* orthorhombic LiH3Si2O6 (Fdd2): MACE-MPA-0 (machine-learned potential) E_f -2.22 eV atom⁻¹
* cubic ordered BaSrSi0.25Ge0.75 (P-43m): PET-MAD-S 1.6 (machine-learned potential) E_f -0.60 eV atom⁻¹
* rhombohedral ordered GaAs0.375P0.125Sb0.5 (R-3m): r2SCAN meta-GGA E_f 0.01 eV atom⁻¹
* monoclinic ordered Ba2CaSn0.5Ge0.5Te4 (C2/m): mBEEF (remark: doubtful: it includes the strain energy of another functional's geometry) E_f -1.44 eV atom⁻¹
* rhombohedral CsO3Br (R3m): r2SCAN+D4 E_f -0.78 eV atom⁻¹ [experiment: formation enthalpy -374.5 kJ/mol (single crystal, 298 K)]
* orthorhombic LiMnZrS4 (Imma): DFT (PBEsol) E_f -1.16 eV atom⁻¹
* Mo2HfTaC2N2 (C2/m): r2SCAN+rVV10 (remark: doubtful: it includes the strain energy of another functional's geometry) E_f -0.70 eV atom⁻¹
* tetragonal ZrW4Mo5 (P4/mmm): HSE06 hybrid DFT (remark: doubtful: it includes the strain energy of another functional's geometry) E_f -0.01 eV atom⁻¹
* BeZn2Hg2Te5 (Pm): r2SCAN-L E_f -0.30 eV atom⁻¹
* tetragonal Au2CuIn (I4/mmm): PET-OMAD-S (machine-learned potential) E_f -0.08 eV atom⁻¹
* monoclinic Pt5P2 (C2/c): DFT-LDA (remark: doubtful: it includes the strain energy of another functional's geometry) E_f -0.41 eV atom⁻¹
* tetragonal MgSc3Ir2 (P4/mmm): mBEEF (remark: doubtful: it includes the strain energy of another functional's geometry) E_f -0.73 eV atom⁻¹
* Sc4PSeS2 (Imma): DFT (PBEsol) E_f -1.82 eV atom⁻¹
* B19 WIr (Pmma): vdW-DF-C09 (remark: doubtful: it includes the strain energy of another functional's geometry) E_f -0.32 eV atom⁻¹
* trigonal NiAl5 (P-3m1): mBEEF (remark: doubtful: it includes the strain energy of another functional's geometry) E_f -0.18 eV atom⁻¹
* hexagonal MgZnGa (P-6m2): DFT (PBEsol) E_f -0.11 eV atom⁻¹
* cubic MgScNiCu (F-43m): r2SCAN+rVV10 E_f -0.24 eV atom⁻¹
* tetragonal FeAlGe (P4_2/mmc): DFT (PBEsol) E_f -0.22 eV atom⁻¹
* tetragonal ordered Hf0.5Ti0.5Ag5 (I4/mmm): r2SCAN+SOC E_f 0.04 eV atom⁻¹
* LaYSc2O8 (Cm): SevenNet-0 (machine-learned potential) E_f -2.83 eV atom⁻¹
* CuInSnSe4 (I-4): DFT (PBEsol) E_f -0.37 eV atom⁻¹
* tetragonal Pt10PbGeP2 (I4/mmm): PET-OMat-S (machine-learned potential) E_f -0.27 eV atom⁻¹
* orthorhombic La3In2 (Immm): DFT (PBEsol) E_f -0.44 eV atom⁻¹
* ZrSn2TeSSe4 (Cm): vdW-DF2 (remark: doubtful: it includes the strain energy of another functional's geometry) E_f -0.48 eV atom⁻¹